Task: estimate the PBEsol+U result for EuHgPb (space group P63mc).
Answer: density of states within about 0.2 eV of the Fermi level 0.190 states/eV per atom, spin polarisation near the Fermi level 35.44 % and largest spin moment on one atom 6.755 μB

Q: What does DFT (r2SCAN) give for AgTa2 (space group Fmmm, #69)?
A: The density of states within about 0.2 eV of the Fermi level is 0.629 states/eV per atom, the mean Fermi velocity is 4.663 10⁵ m/s, the shear modulus (Hill average) is 57.23 GPa, the Young's modulus (Hill average) is 154.2 GPa, the Poisson's ratio (Hill average) is 0.347 and the longitudinal speed of sound in a polycrystal is 4.082 km/s.

Q: What does DFT (LDA) give for Al6FeZn2 (space group P-62m, #189)?
A: The density of states within about 0.2 eV of the Fermi level is 0.416 states/eV per atom.

Task: estimate the DFT (r2SCAN) result for Ti5Zn3 (space group Cmmm, #65) (in the unit cell of Ti5Al3).
Answer: density of states within about 0.2 eV of the Fermi level 1.115 states/eV per atom

Q: What does hybrid DFT (HSE06) give for FeS2Sc4Se (space group P2/m, #10)?
A: The density of states within about 0.2 eV of the Fermi level is 0.068 states/eV per atom.

Task: estimate the mBEEF result for MnNi5 (space group P-62m, #189) (-1.5% (0001) biaxial strain).
Answer: density of states within about 0.2 eV of the Fermi level 0.750 states/eV per atom, spin polarisation near the Fermi level -60.27 % and largest spin moment on one atom 3.557 μB

Q: What does optB88-vdW give for Ga3PtY4 (space group Imm2, #44) (under an applied pressure of 2 GPa)?
A: The density of states within about 0.2 eV of the Fermi level is 0.739 states/eV per atom.

Task: estimate the r2SCAN+rVV10 result for Ga4NP2Sb (space group P3m1, #156).
Answer: density of states within about 0.2 eV of the Fermi level 0.108 states/eV per atom

Q: What does rev-vdW-DF2 give for ordered Hf0.5Ti0.5Br3 (space group P-31m, #162)?
A: The density of states within about 0.2 eV of the Fermi level is 0.702 states/eV per atom and the spin polarisation near the Fermi level is 82.78 %.

Q: What does GFN1-xTB (tight binding) give for As3B4InN2 (space group R3m, #160)?
A: The density of states within about 0.2 eV of the Fermi level is 0.130 states/eV per atom.

Q: What does SCAN+rVV10 give for Al2RuSr (space group Cmcm, #63) (in the unit cell of SrNiAl2)?
A: The density of states within about 0.2 eV of the Fermi level is 0.597 states/eV per atom.

Q: What does DFT (r2SCAN) give for CNTi3V (space group Amm2, #38)?
A: The density of states within about 0.2 eV of the Fermi level is 0.450 states/eV per atom.

Q: What does MS-B86bl give for Sr2PtZn3Ga4 (space group P-4m2)?
A: The density of states within about 0.2 eV of the Fermi level is 0.421 states/eV per atom.

Task: estimate the r2SCAN+D3(BJ) result for Te2V5 (space group I4/mmm, #139).
Answer: density of states within about 0.2 eV of the Fermi level 0.912 states/eV per atom

Task: estimate the DFT (r2SCAN) result for Cr3Co4Sn2 (space group P-3m1) (remark: not the ground state).
Answer: density of states within about 0.2 eV of the Fermi level 0.626 states/eV per atom, spin polarisation near the Fermi level 65.40 % and largest spin moment on one atom 2.594 μB

Task: estimate the WC result for Co5Mn (space group Cmmm, #65).
Answer: density of states within about 0.2 eV of the Fermi level 1.570 states/eV per atom, spin polarisation near the Fermi level -0.32 % and largest spin moment on one atom 2.163 μB

Task: estimate the BEEF-vdW result for La4InGaN2 (space group P-6m2) (on the lattice of Sc4InGaN2).
Answer: density of states within about 0.2 eV of the Fermi level 0.817 states/eV per atom

Q: What does BLYP give for Pb2MgZnS4 (space group Pmmm)?
A: The density of states within about 0.2 eV of the Fermi level is 0.140 states/eV per atom.

Task: estimate the DFT (r2SCAN) result for Al5Cu2NiPt2 (space group Cm, #8).
Answer: density of states within about 0.2 eV of the Fermi level 0.260 states/eV per atom

Q: What does DFT (LDA) give for In4PdPt3 (space group Im-3m, #229) (+1.5% [110] uniaxial strain)?
A: The density of states within about 0.2 eV of the Fermi level is 0.373 states/eV per atom.

Q: What does DFT (r2SCAN) give for CrMn2Cu (space group Fm-3m)?
A: The density of states within about 0.2 eV of the Fermi level is 0.843 states/eV per atom, the mean Fermi velocity is 2.831 10⁵ m/s, the spin polarisation near the Fermi level is -42.29 % and the largest spin moment on one atom is 3.898 μB.

Task: estimate the optPBE-vdW result for GeNi5 (space group Cmmm, #65).
Answer: density of states within about 0.2 eV of the Fermi level 1.260 states/eV per atom, spin polarisation near the Fermi level -21.67 % and largest spin moment on one atom 0.137 μB

Task: estimate the DFT-PBEsol result for N4TaZr4 (space group I4/m, #87) (+3% (001) biaxial strain).
Answer: density of states within about 0.2 eV of the Fermi level 0.399 states/eV per atom, energy relative to the unstrained cell 38.46 meV/atom and mean in-plane stress, positive in tension 15.09 GPa

Q: What does WC give for BiCu3 (space group I4/mmm, #139)?
A: The density of states within about 0.2 eV of the Fermi level is 0.335 states/eV per atom and the mean Fermi velocity is 8.715 10⁵ m/s.

Q: What does DFT (LDA) give for In2GeS4 (space group I-4m2) (at 8 GPa)?
A: The density of states within about 0.2 eV of the Fermi level is 0.181 states/eV per atom.

Q: What does PBEsol+SOC give for Al4Co3Ni (space group P3m1, #156)?
A: The density of states within about 0.2 eV of the Fermi level is 0.904 states/eV per atom, the largest spin moment on one atom is 1.360 μB and the largest orbital moment on one atom, in size is 0.070 μB.

Task: estimate the hybrid DFT (HSE06) result for F6NaRb2Zn (space group Fm-3m, #225).
Answer: density of states within about 0.2 eV of the Fermi level 0.660 states/eV per atom

Q: What does optB88-vdW give for Ti3C2 (space group P-3m1)?
A: The density of states within about 0.2 eV of the Fermi level is 0.662 states/eV per atom.

Q: What does TM give for L12 Rh3V (+2.4% (111) biaxial strain)?
A: The density of states within about 0.2 eV of the Fermi level is 0.615 states/eV per atom, the mean Fermi velocity is 4.621 10⁵ m/s, the energy relative to the unstrained cell is 27.64 meV/atom and the mean in-plane stress, positive in tension is 13.46 GPa.

Task: estimate the DFT (LDA) result for AgCo4 (space group I4/m, #87) (in the unit cell of IrCo4).
Answer: density of states within about 0.2 eV of the Fermi level 0.912 states/eV per atom, spin polarisation near the Fermi level -66.63 % and largest spin moment on one atom 1.625 μB

Task: estimate the DFT (r2SCAN) result for Ni4SbZr (space group F-43m, #216) (+2.4% biaxial strain in (001), no Poisson relaxation).
Answer: density of states within about 0.2 eV of the Fermi level 0.343 states/eV per atom, spin polarisation near the Fermi level -67.01 % and largest spin moment on one atom 0.332 μB

Q: What does OFR2 give for AlCa2IrO6 (space group C2/m, #12)?
A: The density of states within about 0.2 eV of the Fermi level is 0.499 states/eV per atom, the spin polarisation near the Fermi level is -21.00 % and the largest spin moment on one atom is 0.736 μB.